DFT results

DFT-LDA predicts that rock-salt MgS (Fm-3m) has a direction-averaged hole mass m_h (harmonic mean) of 0.477 m₀.
DFT (PBEsol) predicts that CuGaSi2O6 (R3) (remark: doubtful: the gap is so narrow that the bands may be inverted) has a direction-averaged hole mass m_h (harmonic mean) of 4.057 m₀.
v2-sregTM gives Na2ScBiSe2S2 (P2/m) (+1.5% biaxial strain in the (001) plane, other dimensions held) a direction-averaged hole mass m_h (harmonic mean) of 0.443 m₀ and a median of the optical transition energies of 4.304 eV.
DFT (PBEsol) predicts that Mg3ZnSTeSe2 (Amm2) (on the lattice of Cd3ZnSTeSe2) has a direction-averaged hole mass m_h (harmonic mean) of 0.428 m₀, a G_VRH of 17.16 GPa, a Young's modulus E in the Hill approximation of 44.85 GPa, a Poisson's ratio ν_H in the Hill approximation of 0.306 and a polycrystalline P-wave velocity of 4.204 km/s.